ScAl7N8 [Cm], interstitial Mo, an ordered alloy by DFT-HSE06 => closest molybdenum–nitrogen distance, charge state +5 1.80 angstrom, closest molybdenum–nitrogen distance, charge state +4 1.79 angstrom, closest molybdenum–nitrogen distance, charge state +3 2.11 angstrom, closest molybdenum–nitrogen distance, charge state +2 2.14 angstrom, closest molybdenum–nitrogen distance, charge state +1 2.26 angstrom, closest molybdenum–nitrogen distance, charge state 0 2.20 angstrom